When substitutional silver in C (carbon) (Fd-3m) (charge +1, spin 1, about C3v symmetry, nucleus: C with 3 C at 1.48 to 1.51 Å and 1 Ag at 1.89 Å, with the most spin, mean of 3 alike) is calculated with r2SCAN on HSE06 geometries, the net spin on the atom (in its Voronoi cell) is 0.392 electrons.
We ran HSE06 on the zirconium-silicon pair (Zr_{La}–Si_{La}) in hexagonal lanthana (P-3m1) (charge +1, spin 1/2, about Cs symmetry, nucleus: La with 7 O at 2.37 to 2.65 Å, 3.6 Å from the atom with the most spin, mean of 2 alike) (remark: this charge is never the stable one) and found that its net spin on the atom (in its Voronoi cell) is 0.038 electrons, its net p spin on the atom (in its PAW sphere) is 0.002 electrons, its net d spin on the atom (in its PAW sphere) is 0.013 electrons and its net f spin on the atom (in its PAW sphere) is 0.004 electrons.
We ran DD-PBE0 on HSE06 geometries on the yttrium-yttrium pair (Y_{Zr}–Y_{Hf}) in ordered Hf0.5Zr0.5O2 (Pc) (polar orthorhombic phase, Hf and Zr in alternate (001) planes, charge -1, spin 1/2, about C1 symmetry, nucleus: Y with 7 O at 2.20 to 2.34 Å, part of the defect, 3.9 Å from the atom with the most spin) (remark: this charge is never the stable one) and found that its net spin on the atom (in its Voronoi cell) is 0.000 electrons.
When titanium-site cobalt in rutile titania (P42/mnm) (charge 0, spin 1/2, about C1 symmetry, nucleus: Co with 6 O at 1.85 to 1.91 Å, part of the defect and with the most spin) is calculated with r2SCAN on HSE06 geometries (remark: a lower, rearranged state exists), the net spin on the atom (in its Voronoi cell) is 0.827 electrons.
When the indium-aluminum pair (In_{Hf}–Al_{Hf}) in monoclinic hafnia (charge -1, spin 1/2, about C1 symmetry, nucleus: Hf with 7 O at 2.04 to 2.25 Å, 6.69 Å from the atom with the most spin) is calculated with PBEsol on HSE06 geometries (remark: this charge is never the stable one), the net spin on the atom (in its Voronoi cell) is 0.001 electrons.
We ran HSE06 on silicon-site zinc in zinc-blende silicon carbide (3C polytype, charge 0, spin 1, about C3v symmetry, nucleus: Si with 4 C at 1.84 to 1.90 Å, 3.74 Å from the atom with the most spin, mean of 3 alike) and found that its net spin on the atom (in its Voronoi cell) is 0.004 electrons, its net p spin on the atom (in its PAW sphere) is 0.003 electrons and its net d spin on the atom (in its PAW sphere) is 0.001 electrons.
When the sulfur-indium pair (S_{Si}–In_{Si}) in diamond cubic silicon (charge 0, spin 1/2, about C3v symmetry, nucleus: Si with 4 Si at 2.36 to 2.37 Å, 5.87 Å from the atom with the most spin, mean of 6 alike) is calculated with HSE06 (remark: probably depends on the cell's size), the net spin on the atom (in its Voronoi cell) is 0.009 electrons, the net s spin on the atom (in its PAW sphere) is 0.002 electrons and the net p spin on the atom (in its PAW sphere) is 0.002 electrons.
We ran PBEsol on HSE06 geometries on manganese at an interstitial site in diamond-cubic germanium (Fd-3m) (at the measured lattice, charge +1, spin 2, about C3v symmetry, nucleus: Ge with 4 Ge at 2.44 to 2.45 Å, 6.32 Å from the atom with the most spin, mean of 6 alike) and found that its net spin on the atom (in its Voronoi cell) is -0.002 electrons.
When gallium-site titanium in zinc-blende gallium(III) phosphide (F-43m) (charge 0, spin 1/2, about D2 symmetry, nucleus: P with 4 Ga at 2.35 to 2.36 Å, 5.97 Å from the atom with the most spin, mean of 4 alike) is calculated with r2SCAN on HSE06 geometries, the net spin on the atom (in its Voronoi cell) is 0.002 electrons.
We ran PBEsol on HSE06 geometries on Y on Zr's site in monoclinic ZrO2 (P21/c) (charge 0, spin 1/2, about C1 symmetry, nucleus: Y with 7 O at 2.17 to 2.37 Å, part of the defect, 2.37 Å from the atom with the most spin) (remark: a lower, rearranged state exists) and found that its net spin on the atom (in its Voronoi cell) is -0.005 electrons.
When silicon-site manganese in sinoite (disilicon dinitride oxide) (charge 0, spin 3/2, about C1 symmetry, nucleus: Si with 1 O at 1.62 Å and 3 N at 1.70 to 1.73 Å, 3.02 Å from the atom with the most spin) is calculated with HSE06, the net spin on the atom (in its Voronoi cell) is 0.012 electrons, the net s spin on the atom (in its PAW sphere) is 0.002 electrons, the net p spin on the atom (in its PAW sphere) is 0.005 electrons and the net d spin on the atom (in its PAW sphere) is 0.003 electrons.
When the zirconium-gallium pair (Zr_{Si}–Ga_{Si}) in alpha-quartz silicon dioxide (P3221) (charge 0, spin 1/2, about C1 symmetry, nucleus: Si with 4 O at 1.60 to 1.62 Å, 3.46 Å from the atom with the most spin) is calculated with DD-PBE0 on HSE06 geometries (remark: HSE06, which gave the structure, may spread the hole too far), the net spin on the atom (in its Voronoi cell) is 0.000 electrons.